Simulation summary

With MACE-MPA-0 (machine-learned potential), we obtain for AsNi6P3Sc (P-6m2) a shear modulus (Hill average) of 58.47 GPa and a Young's modulus (Hill average) of 156.1 GPa.